GeSe15O32 (Cm) by HSE06+D3 -> computed E_gap with SO coupling 4.24 eV, ρ 4.32 g/cm3, decomposition energy (negative if stable) 55 meV per atom
Ag16Mg8InGa7F56 (C2/m) by HSE -> computed E_gap with SO coupling 3.67 eV
Ba24Cr7O44(SO4) (Cm) by HSE -> computed E_gap with SO coupling 1.86 eV
PbZn16Ti7O32 (C2/m) by r²SCANh -> computed E_gap with SO coupling 2.93 eV, ρ 5.72 g/cm3, decomposition energy (negative if stable) 35 meV per atom
Cs16Hg7BeI8Br24 (Cm) by HSEsol -> computed E_gap with SO coupling 3.38 eV, ρ 4.55 g/cm3, decomposition energy (negative if stable) 11 meV per atom
CaAg16Cd7Si8S32 (Cm) by r²SCANh -> computed E_gap with SO coupling 2.23 eV, ρ 4.41 g/cm3, decomposition energy (negative if stable) 7 meV per atom
CaZn15Ta8N24 (P1) by r²SCANh -> computed E_gap with SO coupling 3.45 eV, ρ 7.59 g/cm3, decomposition energy (negative if stable) 13 meV per atom
Gd3BiMo6O24 (P1) by HSE -> computed E_gap with SO coupling 4.00 eV
Cs4Sc4SbP7S28 (P1) by HSEsol -> computed E_gap with SO coupling 2.93 eV, ρ 2.76 g/cm3, decomposition energy (negative if stable) 15 meV per atom
AgBi4Cu3W8O32 (P-1) by HSE -> computed E_gap with SO coupling 1.90 eV, ρ 7.95 g/cm3, decomposition energy (negative if stable) 30 meV per atom
LaBi17Sc6O36 (P1) by r²SCANh -> computed E_gap with SO coupling 3.30 eV, ρ 7.82 g/cm3, decomposition energy (negative if stable) 71 meV per atom
Sc18Mo2O30(SO6) (P-3) by r²SCANh -> computed E_gap with SO coupling 3.30 eV, ρ 4.27 g/cm3, decomposition energy (negative if stable) 68 meV per atom
PrSc15Mo8O48 (Fmm2) by r²SCANh (remark: 4f levels left out) -> computed E_gap with SO coupling 2.90 eV
Ga16BiAs11P4 (I-42m) by r²SCANh -> computed E_gap with SO coupling 1.27 eV, ρ 5.26 g/cm3, decomposition energy (negative if stable) 23 meV per atom
KAg7Ta4Nb4O24 (I4mm) by HSE -> computed E_gap with SO coupling 2.87 eV, ρ 7.56 g/cm3, decomposition energy (negative if stable) 39 meV per atom
Gd24InGa7O48 (Cm) by HSE -> computed E_gap with SO coupling 4.97 eV
Cu24Ta8TeSe31 (R3m) by r²SCANh -> computed E_gap with SO coupling 2.30 eV, ρ 6.23 g/cm3, decomposition energy (negative if stable) -1 meV per atom
Sb(NS2)8(AsF6)7F6 (C2/m) by HSE -> computed E_gap with SO coupling 3.34 eV
SnGe7Te8 (R3m) by HSE -> computed E_gap with SO coupling 0.51 eV
Li60Ta11PO60 (C2/m) by HSE -> computed E_gap with SO coupling 5.16 eV
orthorhombic Y2Mo3O12 (Pbcn), temperature: 300, carriers: electrons, doping: 19 by r²SCAN's bands with HSE06's correction to the gap (with spin-orbit coupling) -> computed E_gap with SO coupling 5.47 eV [measured: Y2Mo3O12 (phase not stated): optical gap = 4.1 eV (undoped, sol-gel sample, absorbs water, optical absorption)]
CaPd7Se16O40 (P-1) by HSE06+D3 -> computed E_gap with SO coupling 3.03 eV, ρ 4.81 g/cm3, decomposition energy (negative if stable) 14 meV per atom
Be8Si7CAs4P12 (P1) by HSE -> computed E_gap with SO coupling 1.61 eV, ρ 2.99 g/cm3, decomposition energy (negative if stable) 87 meV per atom
Y18Cu6TiSi5S42 (R3) by r²SCANh -> computed E_gap with SO coupling 2.48 eV, ρ 4.03 g/cm3, decomposition energy (negative if stable) 7 meV per atom